Simulation summary

At the r²SCAN level, La2NiSiO6 (space group P-1) shows a largest spin moment on one atom of 1.665 μB.
According to PBE+U, Eu3Ni6Si2 (space group Im-3m) has a largest spin moment on one atom of 6.730 μB.